Simulation summary

ωB97M-V//ωB97X-D3(BJ) run on gas-phase reaction of Rh(hfac)(CO)2 with SiH2Cl2 to give Rh(SiH2Cl)(hfac)Cl(CO)2, hfac: hexafluoroacetylacetonate (remark: this method missed its lab check on transition metals' reaction enthalpies; a species has a lower, rearranged form) finished: heat of reaction ΔH at 298 K = 45.6 kJ mol⁻¹, molar Gibbs energy change on reaction at 100 °C and a pressure of 1 bar = 110.8 kJ mol⁻¹, molar Gibbs energy change on reaction at 200 °C and a pressure of 1 bar = 129.0 kJ mol⁻¹, molar Gibbs energy change on reaction at 300 °C and a pressure of 1 bar = 147.2 kJ mol⁻¹, molar Gibbs energy change on reaction at 400 °C and a pressure of 1 bar = 165.3 kJ mol⁻¹
r²SCAN+rVV10 run on sodium and yttrium co-doped ZnO, hexagonal BN-like polymorph with planarity enforced, 16.7% and 16.7% of cation sites respectively, stress-free, one quasi-random Zn32Na8Y8O48 cell finished: effective coordination number around O = 4.1, mean bond length of oxygen atoms = 2.081 Å
r2SCAN run on ordered Hf0.5Zr0.5O2 (space group Pc, monoclinic), aluminum substitutional on hafnium neighboring a carbon substitutional on oxygen, polar orthorhombic phase, Hf and Zr in alternate (001) planes, charge +3, at a 3-fold site of O, C1 symmetry, local vibrational mode: the 3rd highest of 3 (remark: its lab check passed, but had no case like this; may lie within the host's longitudinal optical band) finished: change in harmonic wavenumber when the defect's carbon-12 atom is replaced by carbon-13 = -6.0 cm-1
CCSD(T) with measured sublimation enthalpies run on reaction 1/2 [Cu(Me-amd)]2(g) + Zn(C2H5)2(g) → Cu(s) + Zn(Me-amd)(C2H5)(g) + 1/2 C2H4(g) + 1/2 C2H6(g), Me-amd: N,N'-dimethylacetamidinate finished: reaction enthalpy ΔH at T = 298 K = -0.58 eV
LAK on r²SCAN geometries run on amorphous Ga-Zn mixed oxide with a molar Ga-to-Zn ratio of 1:5, Zn atom (bonded to 5 O; 2.86 Å from the defect) at interstitial H (charge +1; as a hydroxyl; nearest metals Ga at 2.5 Å, Zn at 2.6 Å, Zn at 2.9 Å, Zn at 2.9 Å and Zn at 3.0 Å) (remark: such values missed their lab check; a learned potential made the glass; the sign means little, as η is near 1) finished: C_Q (e²qQ/h) of ⁶⁷Zn = -16.4 MHz
HSE06 run on Si2N2O (space group Cmc2_1, orthorhombic), carbon substitutional on nitrogen neighboring a carbon substitutional on nitrogen, charge -1, spin 1/2, about C1 symmetry, nucleus: O with 2 Si at 1.61 to 1.63 Å, 2.79 Å from the atom with the most spin finished: smallest-magnitude principal value of the ¹⁷O hyperfine tensor = -10.7 MHz, oxygen-17 hyperfine interaction tensor eigenvalue with the middle absolute value = -10.8 MHz, ¹⁷O HFC principal value Aii (greatest in magnitude) = -17.0 MHz, core-polarisation term of the isotropic ¹⁷O HFCC = 1.26 MHz
dielectric-dependent r²SCAN hybrid on r²SCAN geometries run on SiC (space group P6_3mc, hexagonal), oxygen interstitial at the 90-degree C-core basal-plane Shockley partial, 4H polytype, Burgers vector 1/3⟨1-100⟩, line along ⟨11-20⟩, glide plane (0001), core structure: glide set, with the double-period reconstruction, one defect per 12.3 Å of line (remark: the same calculation in r2SCAN missed its lab check in Si; the core shifts or is rebuilt, so it depends on the defects' spacing) finished: dislocation binding energy with the Fermi level at the middle of the band gap, positive if attractive, defect charge 0 in the bulk and +1 at the dislocation core = 4.64 eV
TASK on r²SCAN geometries run on F-43m BAs with [Be_B] = 1.1×10²¹ cm⁻³ (3.12% of B sites), periodic array of neutral dopants, at the undoped r2SCAN lattice, no spin-orbit coupling (remark: the same calculation in HSE06 missed its lab check) finished: optical mass m_opt of the pristine host in the rigid-band approximation (RBA) at equivalent hole doping = 0.311 m0, unscreened plasma energy Ep for an equal density of holes in the frozen band structure of the undoped crystal = 2.25 eV
ωB97M-V//ωB97X-D3(BJ) run on gas-phase dissociative ionization e⁻ + S(OiPr)2 → S(OiPr)⁺ + OiPr + 2 e⁻ (remark: not checked against measurements) finished: thermochemical threshold Eth(0 K) = 11.21 eV
HSE06 run on ordered Sc0.125Al0.875N (space group Cm, monoclinic), palladium substitutional on scandium, an ordered alloy (remark: less sure for a partly filled d or f shell; the host's gap may be too narrow) finished: (+2/+1) defect level above the top of the valence band = 0.55 eV, (+2/+1) defect level below the bottom of the conduction band = 4.80 eV, (+1/0) defect level above the top of the valence band = 1.38 eV, (+1/0) defect level below the bottom of the conduction band = 3.96 eV, (0/−1) defect level above the top of the valence band = 2.73 eV, (0/−1) defect level below the bottom of the conduction band = 2.62 eV
r²SCAN ΔSCF on r²SCAN+rVV10 geometries run on La2O3(0001) (hexagonal, hydroxylated, 10.0 OH/nm²), Si atom (in C3H9Si; bonded to 3 C, and to O of the surface) of reacted SiMe3Cl (split into C3H9Si (on O) and Cl (on La)), coverage 0.83 per nm² (remark: not checked against measurements; one of several forms of this termination; the surface is metastable, as it has a lower form; other products may be lower; a little less sure, as it converged slowly) finished: Si 2p3/2 core-electron binding energy shift (ΔCEBE) from the Si site with 3 C and one Cl as bonded neighbours in an isolated SiMe3Cl molecule = -2.64 eV, final-state (screening) part of the Si 2p3/2 shift relative to Si bonded to 3 C and Cl in gaseous SiMe3Cl = -1.00 eV
a mean-field microkinetic model on r²SCAN+rVV10//rev-vdW-DF2 (worse than guessing on published processes) run on thermally activated (plasma-free) ALD of Al3Ti on Al3Ti(110) with Al termination, exposures in the order Ti(CH3)Cl3, AlCl3, H2, doses: 10 Pa for 2 s then 100 Pa for 10 s then 100 Pa for 10 s, with 5 s purges (remark: this model missed its lab check; growth from the precursor alone may be false; the model has no sink for the precursor's carbon, so any that stays limits growth; saturation is unsure, as dense layers rebuild the surface; self-limited growth, off the film's composition, with solid TiC favoured; the cycles swing, perhaps falsely, and their mean is taken) finished: net growth per cycle (GPC) of Al at 400 °C = 0.35 atoms/nm², net growth per cycle (GPC) of Ti at 400 °C = 0.27 atoms/nm²
LAK on r²SCAN geometries run on amorphous In-Ga-Zn-O (In:Ga:Zn = 1:3:6), O atom (bonded to 1 In, 1 Ga and 1 Zn; 2.88 Å from the defect) at an O vacancy holding two H (charge 0; as two H on metals; the missing O was bonded to 2 Ga and 1 Zn; nearest metals Ga at 1.8 Å, Ga at 1.9 Å, Zn at 2.5 Å, Ga at 2.6 Å and Zn at 3.2 Å) (remark: such values missed their lab check; a learned potential made the glass) finished: ¹⁷O quadrupole coupling C_Q (eQV_zz/h) = 4.39 MHz
r²SCAN with a full core hole run on amorphous In-Zn mixed oxide with a molar In-to-Zn ratio of 1:5, mean spectrum of 8 random O atoms, defect-free, quenched sample 4, 1 eV broadening, energy scale calibrated to ZnO's measured peak (remark: not checked against measurements; a learned potential made the glass) finished: O K-edge σ_abs at peak 1 of 2 = 0.92 Mb, oxygen K-edge photoabsorption cross section at peak 2 of 2 = 0.74 Mb
RPBE//rev-vdW-DF2 run on reaction CoCl2* + H* → CoCl* + HCl* on Al/Co-terminated CoAl(110) precovered with 6.6 H per nm², 0.91 nm² cell (remark: only an estimate, as no saddle converged) finished: E_act vs. separately adsorbed reactants = 0.97 eV, reverse barrier height, Eb,rev, from products at infinite separation on the surface = 0.32 eV, transition-state energy relative to that on the clean surface, both referenced to the gas phase = -0.37 eV
r2SCAN run on rutile GeO2 (space group P42/mnm), Ta on Ge's site, net spin 0 μB at charge +1 and 1 μB at charge 0 (remark: one charge would lose its carrier to a band; such values missed their lab check) finished: relaxation energy in charge state +1, from the equilibrium geometry of charge state 0 = 0.72 eV, dimensionless Huang–Rhys coupling constant S for the defect relaxing in charge state +1 from its charge 0 geometry = 10, effective vibrational energy ħΩ of the charge +1 state along the +1/0 configuration coordinate = 60 meV, effective vibrational energy ħΩ of the charge 0 state along the +1/0 configuration coordinate = 57 meV, emission FWHM at 0 K for hole capture in charge state 0 = 0.55 eV
HSE06 on r²SCAN geometries run on amorphous In-Ga mixed oxide with a molar In-to-Ga ratio of 1:5, O atom (bonded to 3 Ga; 3.85 Å from the defect) at an O vacancy (charge 0; the missing O was bonded to 3 Ga; nearest metals Ga at 1.5 Å, Ga at 2.0 Å, Ga at 2.1 Å, In at 3.5 Å and Ga at 3.7 Å) (remark: such values missed their lab check; a learned potential made the glass) finished: ¹⁷O quadrupole coupling C_Q (eQV_zz/h) = 6.05 MHz
HSE06-D3(BJ) on r²SCAN+rVV10 geometries run on one CO molecule on free-standing graphene with a six-atom pore (one ring) (remark: r2SCAN+rVV10 missed its lab check on the few such cases measured; the molecule can also react with the sheet) finished: adsorption energy E_ads in the physisorbed state (negative when bound) = -0.153 eV
HSE06 ΔSCF on r²SCAN geometries run on α-Al2O3 (space group R-3c, rhombohedral), gallium substitutional on aluminum neighboring a zirconium substitutional on aluminum, charge -1, atom: Zr with 6 O at 2.05 to 2.18 Å and 1 Ga at 2.52 Å, part of the defect (remark: such values missed their lab check, which had only other elements) finished: ΔEB(Zr 3d) relative to Zr_Al (q = +1) = -3.59 eV
detailed balance with unit sticking on optB88-vdW//rev-vdW-DF2 run on cyclo[CH2CH2CHCHCHCHCHCH] adsorbed on Al/Cu-terminated η2-CuAl(001) (axes b < c < a) (remark: the same calculation in rev-vdW-DF2 missed its lab check on binding energies) finished: log10 of the desorption rate constant in s⁻¹ at 200 °C = -10.8, log10 of the desorption rate constant in s⁻¹ at 300 °C = -5.7, log10 of the desorption rate constant in s⁻¹ at 400 °C = -2.1
HSE06-D3(BJ)//r²SCAN+rVV10 run on MnCl2(10-14) surface, reaction Mn* + 2 Cl* + Hacnac(g) → Mn vacancy + MnCl(acnac)(g) + HCl(g) (acnac = 4-iminopent-2-en-2-olate) at a top Mn atom (originally bonded to 5 Cl), 1.58 nm² cell (remark: r2SCAN+rVV10 missed its lab check on which materials etch) finished: ΔE_overall per atom removed = 2.99 eV
DD-PBE0 on HSE06 geometries run on beta-Ga2O3, aluminum substitutional on gallium neighboring a calcium substitutional on gallium, charge 0, spin 1/2, on the Ga site with 6 O at a mean 2.00 Å and the Ga site with 6 O at a mean 2.00 Å, about C1 symmetry, nucleus: Ga with 4 O at 1.83 to 1.87 Å, 4.19 Å from the atom with the most spin finished: e²qQ/h for ⁶⁹Ga = 14.9 MHz, N↑ − N↓ in the atom's Voronoi cell = 0.001 electrons
rev-vdW-DF2 run on Mo(110) with no preadsorbed species, band of the bend of NH bonded to two Mo and N (the lower in wavenumber of 2 such; one mode per cell) at the reacting site after the step N2H4 → NHNH2* + H* (N2H4 dissociates at a bond to H), 1.1 nm² cell (remark: not checked against measurements; the product may have lower forms) finished: IIR per cell (E ⊥ surface) = 0.3 km/mol
LC-ωPBE-D3(BJ)/SMD//B3LYP-D4 run on the aqueous oxidation of the Si-H bond of SiH3-H by H2O2 with NH3, 3 further explicit waters, etchant at 1 mol/L, its parts already together, an alternative to the lowest path found, one-step oxidation (remark: this method missed its lab check) finished: largest free energy barrier at 25 °C measured from the reactants or any preceding minimum = 137.9 kJ mol⁻¹